PBE+D3(BJ) predicts that GaB5N3P3 [Amm2, #38] has a formation energy from the elements of -0.05 eV per atom. DFT (PBE) predicts that ScHgGe [F-43m] has a crystal density of 7.551 g/cm^3, a mean distance to the closest neighbouring atom of 2.832 Å, a cell length a of 6.541 Å and a mean distance d_avg of the 8 nearest atoms from the Hg site of 2.832 Å. r2SCAN+rVV10 gives HfSi3C4 [P3m1, #156] a calculated minimum direct band gap of 1.587 eV. PBE+D3(BJ)+U predicts that ZnK2SiSe4 [I-4, #82] has an electron band mass of 0.29 mₑ. DFT (PBE) predicts that SnZrCa2O6 [P4/mmm, #123] has a calculated minimum direct band gap of 2.679 eV. DFT (PBEsol) gives Ge3N4 [I-43d] (+2.4% uniaxial strain along [110]) (remark: doubtful) a hole conductivity effective mass (directional harmonic mean) of 1.481 mₑ. PET-OMat-S (machine-learned potential) predicts that AuNiMn2Sb2 [R3m, #160] (remark: without LO-TO splitting) has a highest phonon wavenumber at q = 0 (without LO–TO splitting) of 223 1/cm. DFT (PBE) predicts that LuY2LaO6 [P3m1, #156] (under uniaxial strain of +4.5% in the [0001] direction) has a V/N of 14.5 Å³/atom. DFT (PBEsol) predicts that SnSi2GeO8 [C2, #5] has an electron band mass of 0.58 mₑ. PET-OMat-S (machine-learned potential) gives PbSiGe2 [R3m, #160] (-3% uniaxial deformation along [1-100], cell otherwise fixed) a strain energy of 6.045 meV per atom and an applied uniaxial stress (σ > 0 for tension) of -2.399 GPa. TASK gives cubic PtK2Br6 [Fm-3m, #225] (shear strain of +2.4% between the [110] and [001] directions) a hole conductivity effective mass (directional harmonic mean) of 1.220 mₑ. DFT (PBEsol) gives Ga2InScO6 [R3, #146] (+2.4% biaxial strain in (0001), no Poisson relaxation) a mean distance to the closest neighbouring atom of 1.999 Å, a distance from scandium to the closest atom in its first coordination shell of 2.107 Å and a maximum first-shell bond length around scandium of 2.185 Å. hybrid DFT (HSE06) gives VTaO5 [P2/m, #10] a calculated minimum direct band gap of 2.287 eV. PBE+U gives V4TiPb5O15 [Cmm2, #35] a calculated Eg sampled on the k-grid (possibly larger than the full-zone gap, set to 0 when less than 0.1 eV) of 1.99 eV. HSE06@PBE predicts that trigonal NaK3Se2O8 (under uniaxial strain of -1.5% in the [1-100] direction) has a calculated bandgap of 5.98 eV. PBE+SOC gives TaWC2 [P-3m1] a calculated bandgap of 0.00 eV.